Q: What does DFT-LDA give for SbBO3 in P-1?
A: The reciprocal of the direction-averaged inverse hole effective mass is 1.403 m0.

Task: estimate the r²SCAN result for the (100) surface of NpOSe in P4/nmm (5.7 Å film).
Answer: highest spin moment of any atom 3.212 μB

Q: What does vdW-DF2 give for a Hf-for-Lu substitution in LuAuAl in P31m (on 1 of 9 sublattice sites)?
A: The D(E) averaged from about 0.4 eV below to about 0.4 eV above EF is 0.485 states/eV per atom.

Q: What does HSEsol give for the (11-20) surface of ScPbIO6 in P312 (5.4 Å film)?
A: The calculated VBM–CBM gap is 3.5 eV.

Q: What does HSE give for an Au-for-Co substitution in La5CoSn in P4/mmm (on 1 of 4 sublattice sites)?
A: The D(E) averaged from about 0.4 eV below to about 0.4 eV above EF is 0.919 states/eV per atom.

Q: What does SevenNet-l3i5 (machine-learned potential) give for CsKScInO4 in P-1?
A: The formation enthalpy is -2.0 eV per atom.

Task: estimate the r²SCAN result for the (11-20) surface of TaNb3C2N2 in P-6m2 (7.5 Å film).
Answer: work function φ 4.1 eV

Task: estimate the optPBE-vdW result for a neutral Te vacancy (site 1 of 2) in Y8BTe4S3 in R-3m (32-atom cell).
Answer: D(E) averaged from about 0.4 eV below to about 0.4 eV above EF 0.429 states/eV per atom